amorphous Ga2O3, Ga atom (bonded to 5 O at 1.88 to 2.02 Å), defect-free, quenched sample 8 | r2SCAN (remark: such values missed their lab check; a learned potential made the glass; the sign means little, as η is near 1) | ⁷¹Ga C_Q 12.5 MHz | electric field gradient asymmetry parameter 0.97